Calculated properties

clean Rh(111), surface Rh atom (bonded to H and 9 Rh, and to Al of the adsorbate; 0.1 Å above the adsorbate-free surface's top heavy atom) beside reacted AlHMe2 (split into C2H6Al (on Rh) and H (on Rh)), adsorbed at a surface density of 1.01 × 10¹⁴ per cm² by PBEsol ΔSCF on r²SCAN+rVV10 geometries (remark: its lab check passed, but had no case like this; other products may be lower) → BE(Rh 3d5/2) relative to the Fermi edge with single-line experimental calibration 306.86 eV, rhodium 3d5/2 core-electron binding energy shift (ΔCEBE) from the same level in the substrate -0.36 eV